DFT results

compound; symmetry; system; functional; result
Zr₃In; Pm-3n, #223; -; LDA; formation energy -0.3 eV atom⁻¹
Ti3Te2Se; R32; -; PET-OMat-S (machine-learned potential); K_0 96 GPa
LiTiRhPb; F-43m, #216; +1% axial strain along [001] at fixed cross-section; r2SCAN; static relative permittivity 36
NaAg2Cl3; I4/mmm; -; PBEsol; volume 21 Å3/atom
Lu₅TlWO₁₂; P1, #1; -; r2SCAN+D3(BJ); "direction-averaged optical dielectric constant 4.611; directionally averaged long-wavelength refractive index 2.147"
In₂O₃; Pbcn, #60; +3% (010) biaxial strain, out-of-plane dimension fixed; r2SCAN; "E(ε) − E(0) 26.38 meV atom⁻¹; mean in-plane normal stress in the tension-positive convention 10.60 GPa"
ScAlN₂; P3m1, #156; at p = 10 GPa; LDA; calculated direct gap E_g,dir 2.225 eV
CdHg₃S₄; R3m, #160; at p = 0.5 GPa; r2SCAN; wavenumber of the lowest-lying optical phonon at the Brillouin zone centre (negative if imaginary) 19.27 cm-1